Simulation summary

At the r²SCAN+rVV10 level, Pt2VS6 (P-1, #2) shows a bulk elastic modulus of 44 GPa.